Computed values

Calculations on CF3 on hydroxylated monoclinic HfO2(-111) with 2.3 terminal and 2.3 bridging OH per nm² (undissociated, 0.76 molecules/nm²) with ωB97M-V//r2SCAN+rVV10 (remark: not checked against measurements; a bond of the surface opens) yield an E_slab+ads − E_slab − E_ads,free of -1.08 eV.
With RPBE-D3//r2SCAN+rVV10, we obtain for Ti(OEt)4 adsorbed on hydroxylated α-Al2O3(0001), with 15.3 bridging OH per nm² (undissociated, 0.73 molecules/nm²) (remark: not checked against measurements; counts from the monomer, though the vapour can be largely dimers) an E_slab+ads − E_slab − E_ads,free of -1.53 eV.
With rev-vdW-DF2, we obtain for adsorbed HF on Mo(321) with preadsorbed F at 7.2 atoms/nm² (simulation cell of 1.11 nm² in the surface plane) (remark: this method missed its lab check on clean surfaces; an adsorbed state may be short-lived) a chemisorption or physisorption energy (negative if bound) of -0.40 eV and an E_ads − E_ads(clean surface), positive if weaker of 0.15 eV.
Calculations on AlMe3 adsorbed on Si(100)-(2×1), with one Br on each dimer atom (coverage 0.85 per nm², intact) with r2SCAN+rVV10 (remark: not checked against measurements; counts from the monomer, though the vapour can be largely dimers; at best metastable, as a reacted form is lower in r2SCAN+rVV10) yield an E_slab+ads − E_slab − E_ads,free of -0.44 eV.
Calculations on Co(tmeda)Cl2 adsorbed on Co(0001) (tmeda: tetramethylethylenediamine) with rev-vdW-DF2 (remark: this method missed its lab check; a bond is so stretched that an adsorbate may be little more than its pieces; some starts fell apart, so it may be short-lived) yield a chemisorption or physisorption energy (negative if bound) of -3.11 eV and a formation energy referenced to solid Co and gas-phase CH4, NH3, HCl and H2 of 2.04 eV.
Calculations on EtCpH adsorbed on Al/Co-terminated CoAl(110) (EtCpH: 1-ethylcyclopentadiene) with r2SCAN+rVV10//rev-vdW-DF2 (remark: the same calculation in rev-vdW-DF2 missed its lab check; the slab's lower magnetic state isn't used) yield a chemisorption or physisorption energy (negative if bound) of -2.39 eV and an energy of formation from CH4(g) and H2(g) of 5.63 eV.
Calculations on AsH3(ads) on bare cubic-phase TaN(100), distorted (undissociated, 0.65 molecules/nm²) with rev-vdW-DF2 (remark: the same calculation in r2SCAN+rVV10 missed its lab check; the thin slab distorts; the surface is metastable, as it has a lower form; at best metastable, as a reacted form is lower in r2SCAN+rVV10) yield an E_slab+ads − E_slab − E_ads,free of -0.73 eV.
Calculations on C2H6 on AlN(0001) where each top Al atom carries either NH2 (three in four) or NH3 (one in four) (undissociated, 1.00 molecules/nm²) with rev-vdW-DF2//r2SCAN+rVV10 (remark: not checked against measurements; the slab has an unscreened polarization field) yield an E_slab+ads − E_slab − E_ads,free of -0.18 eV.
Calculations on NF3 adsorbed on β-Si3N4(0001) with 6.0 NH2 and 6.0 NH per nm² (coverage 0.67 per nm², intact) with rev-vdW-DF2//r2SCAN+rVV10 (remark: not checked against measurements) yield an E_slab+ads − E_slab − E_ads,free of -0.20 eV.
With optB88-vdW//rev-vdW-DF2, we obtain for HCl adsorbed on the Si-terminated C54 TiSi2(111) surface (remark: the same calculation in rev-vdW-DF2 missed its lab check) a chemisorption or physisorption energy (negative if bound) of -0.26 eV.
Calculations on EtCOOH adsorbed on α-cristobalite SiO2(101) with 4.9 single silanols per nm² (coverage 0.61 per nm², intact) with HSE06-D3//r2SCAN+rVV10 (remark: the same calculation in r2SCAN+rVV10 missed its lab check) yield an E_slab+ads − E_slab − E_ads,free of -0.99 eV.
With optB88-vdW//rev-vdW-DF2, we obtain for adsorbed AlCl on Rh(211) (remark: the same calculation in rev-vdW-DF2 missed its lab check) a chemisorption or physisorption energy (negative if bound) of -3.96 eV and a reaction energy of formation from solid aluminum, gaseous HCl and gaseous H2 of -3.76 eV.
With rev-vdW-DF2//r2SCAN+rVV10, we obtain for ZnEt2 adsorbed on a free monolayer of WSe2 (coverage 0.66 per nm², intact) (remark: not checked against measurements) an E_slab+ads − E_slab − E_ads,free of -0.45 eV.
With RPA@PBEsol//r2SCAN+rVV10, we obtain for AlMe3 adsorbed on bare anatase TiO2(101) (coverage 0.86 per nm², intact) (remark: not checked against measurements; counts from the monomer, though the vapour can be largely dimers) an E_slab+ads − E_slab − E_ads,free of -1.34 eV.
With rev-vdW-DF2//r2SCAN+rVV10, we obtain for AlCl3 adsorbed on fluorinated wurtzite ZnO(0001), with 5.6 bridging F per nm² (coverage 0.92 per nm², intact) (remark: not checked against measurements; partly dissociated, with a bond stretched by over 18%; the slab has an unscreened polarization field; counts from the monomer, though the vapour can be largely dimers; at best metastable, as a reacted form is lower in r2SCAN+rVV10; a bond of the surface opens) an E_slab+ads − E_slab − E_ads,free of -3.25 eV.
With r2SCAN+rVV10//rev-vdW-DF2, we obtain for C6H6 on N/Ti-terminated TiN(100) (remark: the same calculation in rev-vdW-DF2 missed its lab check) a chemisorption or physisorption energy (negative if bound) of -0.78 eV and an energy of formation from CH4(g) and H2(g) of 6.49 eV.
With vdW-DF2, we obtain for RuCp2 adsorbed on Ru(0001), with a quarter layer of O in hcp hollows (2×2) (undissociated, 0.99 molecules/nm²) (remark: not checked against measurements) an E_slab+ads − E_slab − E_ads,free of -0.60 eV.
With r2SCAN+rVV10, we obtain for SiH2/m-ZrO2(-111) (clean surface) (undissociated, 0.75 molecules/nm²) (remark: not checked against measurements; a bond of the surface opens) an E_slab+ads − E_slab − E_ads,free of -2.26 eV.
With vdW-DF2, we obtain for Sr(C5Me5)2 adsorbed on bare Cu(111) (undissociated, 0.67 molecules/nm²) (remark: the same calculation in r2SCAN+rVV10 missed its lab check) an E_slab+ads − E_slab − E_ads,free of -0.87 eV.
With rev-vdW-DF2, we obtain for BCl3 on clean Ir(111) (undissociated, 0.98 molecules/nm²) (remark: the same calculation in r2SCAN+rVV10 missed its lab check; at best metastable, as a reacted form is lower in r2SCAN+rVV10) an E_slab+ads − E_slab − E_ads,free of -1.12 eV.
With r2SCAN+rVV10//rev-vdW-DF2, we obtain for RuO4* on Al-terminated RuAl(100) precovered by CH3* at 6.5 nm⁻² (simulation cell of 1.07 nm² in the surface plane) (remark: the same calculation in rev-vdW-DF2 missed its lab check on clean surfaces; the surface itself rearranges; the layer rearranges into a higher form than its reference, and a lower one may exist) a chemisorption or physisorption energy (negative if bound) of -7.15 eV and an E_ads − E_ads(clean surface), positive if weaker of 1.13 eV.
With rev-vdW-DF2, we obtain for CH3I on the Si-terminated IrSi(011) surface (axes b < a < c) (remark: this method missed its lab check) a chemisorption or physisorption energy (negative if bound) of -0.64 eV and a formation energy relative to CH4(g), HI(g) and H2(g) of 0.02 eV.
With HSE06-D3//r2SCAN+rVV10, we obtain for EtSH adsorbed on hydroxylated bixbyite Y2O3(111), with 3.1 bridging OH per nm² (undissociated, 0.52 molecules/nm²) (remark: not checked against measurements; at best metastable, as a reacted form is lower in r2SCAN+rVV10) an E_slab+ads − E_slab − E_ads,free of -0.99 eV.
Calculations on AlMe2Cl adsorbed on hydroxylated tetragonal SrTiO3(001), SrO-ended, with 3.3 OH that bridge two Sr and 3.3 lattice OH per nm² (undissociated, 0.83 molecules/nm²) with ωB97M-V//r2SCAN+rVV10 (remark: not checked against measurements; partly dissociated, with a bond stretched by over 18%; the real surface's reconstruction is left out; counts from the monomer, though the vapour can be largely dimers; the surface is metastable, as it has a lower form) yield an E_slab+ads − E_slab − E_ads,free of -3.22 eV.
With optB88-vdW//rev-vdW-DF2, we obtain for O2 adsorbed on Al/Rh-terminated RhAl(110) (remark: the same calculation in rev-vdW-DF2 missed its lab check; some starts fell apart, so it may be short-lived) a chemisorption or physisorption energy (negative if bound) of -1.65 eV and an energy of formation from H2O(g) and H2(g) of 3.12 eV.
With RPBE//rev-vdW-DF2, we obtain for Ni/Si-terminated NiSi(111) with adsorbed cyclo-C(CH2CH3)(SiCl3)CHCHCHCH (remark: the same calculation in rev-vdW-DF2 missed its lab check) a chemisorption or physisorption energy (negative if bound) of -0.06 eV and an E_f (vs. CH4(g), SiH4(g), HCl(g), H2(g)) of 6.14 eV.
With rev-vdW-DF2//r2SCAN+rVV10, we obtain for trifluoroacetylacetone (enol) adsorbed on Si0.5Ge0.5(100)-(2×1), with one H on each dimer atom (undissociated, 0.82 molecules/nm²) (remark: not checked against measurements; one random arrangement of the alloy; at best metastable, as a reacted form is lower in r2SCAN+rVV10) an E_slab+ads − E_slab − E_ads,free of -0.34 eV.
Calculations on SiH2 on clean W(110) (undissociated, 0.88 molecules/nm²) with rev-vdW-DF2 (remark: the same calculation in r2SCAN+rVV10 missed its lab check; at best metastable, as a reacted form is lower in r2SCAN+rVV10) yield an E_slab+ads − E_slab − E_ads,free of -4.51 eV.
Calculations on N2H4 adsorbed on bare Pt(111) (coverage 0.94 per nm², intact) with vdW-DF2 (remark: the same calculation in r2SCAN+rVV10 missed its lab check) yield an E_slab+ads − E_slab − E_ads,free of -1.14 eV.